First-principles data

According to B3LYP-D4/C-PCM, the first intermediate in the aqueous oxidation of the Si-Si bond of SiH2(OH)-SiH2CH3 (a cluster model of carbon-doped silicon) by peracetic acid (3 further explicit waters, etchant at 1 mol/L, multistep oxidation; at this point: adduct) has a Si-Si distance (bond to the leaving group) of 2.352 Å. At the B3LYP-D4/C-PCM level, the first intermediate in the aqueous cleavage of the Si-Si bond of Si(OH)-Si under the dimer of a nine-atom cage cut from Si(100) and capped with H (a cluster model of silicon) by OH⁻ (3 further explicit waters, etchant at 1 mol/L, associative path; at this point: adduct) shows a Si-Si distance (bond to the leaving group) of 2.377 Å. According to B3LYP-D4/C-PCM, the second transition state in the aqueous cleavage of the Si-Si bond of Si(SiH3)2(OH)-SiH3 (a cluster model of silicon) by F⁻ (2 further explicit waters, etchant at 1 mol/L, associative path; at this point: Si-Si breaks) has a Si-Si distance (bond to the leaving group) of 3.278 Å and a magnitude of the imaginary frequency of 81 cm-1. At the B3LYP-D4/C-PCM level, aqueous-phase Si(AsH2)(SiH3)(OH)-SiH3 (prior to attack on the bond marked by the dash) shows a Si-Si distance (bond to the leaving group) of 2.354 Å.